Simulation summary

α-cristobalite SiO2(101) with 4.9 single silanols per nm², surface O atom (bonded to Si, and to Mo of the adsorbate; 0.4 Å below the adsorbate-free surface's top heavy atom) beside the adsorbed product of the step O-MoCl4* + HCOOH → O-MoCl3(O2CH)* + HCl (earlier: MoCl5 binds at O-H and loses Cl as HCl), coverage 0.61 per nm² by r2SCAN+rVV10 (remark: the product may have lower forms) → bond length O-Si 1.68 Å, bond length O-Mo (to the adsorbate) 1.79 Å
amorphous InGaZnO4 of low density (4.75 g/cm³), Zn atom (bonded to 4 O; 3.39 Å from the defect) at an O vacancy holding one H (charge -1; as H on metal; the missing O was bonded to 2 In, 1 Ga and 1 Zn; nearest metals Ga at 1.7 Å, Zn at 2.6 Å, In at 2.6 Å, In at 3.0 Å and Zn at 3.4 Å) by r2SCAN (remark: such values missed their lab check; a learned potential made the glass; it may ionize in a larger cell; metals trap two of the electrons, and in HSE06 such forms are almost never as stable as charge +1; includes a lasting rearrangement of the glass) → quadrupole coupling C_Q of ⁶⁷Zn -30.3 MHz, field-gradient asymmetry η 0.68
elementary step N₂H₄* + Cl* → NH₂NH* + HCl* on Mo(111) by harmonic transition-state theory on r2SCAN+rVV10//rev-vdW-DF2 (remark: the same calculation in rev-vdW-DF2 missed its lab check on barriers; freeing the products takes more than this barrier; a reactant or product has no intact minimum) → log10 of the forward rate constant in s⁻¹ (200 °C, per site at unit coverages) -1.0, log10 of the forward rate constant in s⁻¹ (300 °C, per site at unit coverages) 1.5, log10 of the forward rate constant in s⁻¹ (400 °C, per site at unit coverages) 3.3
monoclinic HfO₂, nearest-neighbor F_O–Sn_Hf pair, lowest-energy configuration for each charge state by r2SCAN (remark: its two charges lie on unlike sites or axes; not checked against measurements) → transition level above valence band (+1/-1) 3.43 eV, pressure coefficient of the transition level's height above the valence band (+1/-1) 47 meV/GPa, pressure coefficient of the transition level's depth below the conduction band (+1/-1) -42 meV/GPa
NbCl₅ on clean Cu(111), associative (non-dissociative) adsorption at 1.14 nm⁻² by vdW-DF2 (remark: the same calculation in r2SCAN+rVV10 missed its lab check) → adsorption energy (negative if bound) -0.71 eV
uncovered (0001) face of ruthenium, Si atom (bonded to 2 N and 2 C) of intact adsorbed SiMe2(NMe2)2, adsorbed at an areal density of 0.99/nm² by r2SCAN+rVV10 → bond length Si-N 1.80 Å, shortest bond length Si-C 1.85 Å, longest bond length Si-C 1.88 Å, height above the adsorbate-free surface's top heavy atom 3.1 Å
Si, nearest-neighbor Feᵢ–Hᵢ pair, Cs geometry, charge q = +2 by RPBE at r2SCAN's lattice (remark: further local modes may be missing) → mean distance from H to 2 Si neighbours (for the defect's H, 64-site cell, one k-point) 1.601 Å